[DD-RSH-CAM] ZnAl2SnN4 (No. 6), neutral Sn vacancy (VSn), supercell of 32 atoms: total magnetic moment per cell = 4 Bohr magnetons, largest local magnetic moment (spin contribution) = 0.820 Bohr magnetons
[r2SCAN] Cu2Sb2Se5, neutral Se-on-Cu antisite defect (SeCu) in a sheet, 36-atom cell, chemical potentials of the pure elements: formation energy E_f = 1.0 eV
[HSE06] Y8Si3Te3Se (No. 166), neutral Se interstitial (Se_i), supercell of 30 atoms: electronic density of states near the Fermi level (within about 0.4 eV) = 0.273 states/eV per atom
[PBEsol] CoAl2S4 (No. 141), P-on-S substitution (PS), sublattice concentration 1/16 (remark: not the ground state; doubtful: it relaxed to a cell whose proportions differ from the given one's by over 8%): theoretical energy separation between the highest filled and lowest empty states = 0.000 eV
[PBEsol] V2GaC (P63/mmc), (11-20) surface, 4.4 Å film: surface energy = 2.8 J m-2
[PBEsol] NbMn2 Laves phase(10-10) surface, film 12.4 angstroms in thickness: surface energy = 3.3 J m-2
[r2SCAN] Pb3SnSSe3 (No. 25), Cl-on-Se substitution (ClSe) (site 2 of 3), sublattice concentration 1/12: theoretical energy separation between the highest filled and lowest empty states = 0.000 eV
[LDA] Sr2PtSn6 (No. 164) (remark: doubtful: it includes the strain energy of another functional's geometry): ΔH_f = -0.6 eV atom⁻¹
[r2SCAN+rVV10] SrCa2Pd2 (No. 127): electronic density of states near the Fermi level (within about 0.4 eV) = 0.405 states/eV per atom
[HSE06] LaAsS(010) surface (No. 62), film 9.8 angstroms in thickness: theoretical band gap E_g = 0.0 eV
[r2SCAN] Hf4Bi2AsP (No. 164), neutral Hf interstitial (Hf_i), 32-atom cell, chemical potentials of the pure elements: formation energy E_f = 4.1 eV
[LDA+SOC] Pt2Cu(001) surface (No. 139), film 22.3 angstroms in thickness: work function = 6.0 eV